Task: estimate the HSE06 result for In4AlGaP2As4 (Cm) (+0.75% biaxial strain in the (001) plane).
Answer: lowest ω_opt(Γ) (< 0 if imaginary) 49.06 cm-1

Task: estimate the PBEsol result for rhombohedral VMoC2 (R3m) (in the TiMoC2 lattice).
Answer: mean density of states in a window of roughly ±0.2 eV centred on EF 0.529 states/eV per atom, average vF 3.486 10⁵ m/s, Drude plasma energy ħω_p averaged over directions 4.202 eV, ab-plane unscreened plasma frequency 3.852 eV, c-axis unscreened plasma energy 4.827 eV and mean ρ0 × λ over crystal directions 10.47 10⁻¹⁶ Ω m²

Q: What does PET-OMAD-S (machine-learned potential) give for orthorhombic Y2InGa (Amm2)?
A: The volume per atom is 25.1 A^3/atom.

Q: What does PBEsol give for monoclinic ZrTi2O6 (Cm) (under an applied pressure of 5 GPa)?
A: The total (electronic + ionic) dielectric constant is 32.0.

Task: estimate the r2SCAN+D3(BJ) result for Bi2Te3-type In2Te3 (uniaxial strain ε = +2.4% along [0001]) (remark: without LO-TO splitting).
Answer: highest-frequency Γ mode without LO–TO splitting 158 cm-1

Q: What does r2SCAN+D3(BJ) give for monoclinic PdNb2S4Se2 (C2/m) (uniaxial strain ε = +0.5% along [010])?
A: The unit cell dimension a is 12.13 Å, the b-axis lattice constant is 3.317 Å, the cell parameter along the c axis is 9.945 Å, the density ρ is 5.287 g/cm3, the nearest-neighbor distance averaged over all atoms is 2.426 Å and the shortest center-to-vertex distance in the Nb coordination polyhedron is 2.478 Å.

Task: estimate the r²SCAN result for cubic Rb3OI (Pm-3m) (remark: without LO-TO splitting).
Answer: highest-frequency Γ mode without LO–TO splitting 166 cm-1

Q: What does HSE06+D3 give for ε-InSe (uniaxial strain ε = -3% along [0001])?
A: The volume per atom is 29.4 A^3/atom.